cubic BAs in F-43m, C on As's site, charge -1, Td symmetry by RPBE at r2SCAN's lattice -> mean C–B distance over 4 neighbors of the defect C atom in a 64-site cell with one k-point 1.723 angstrom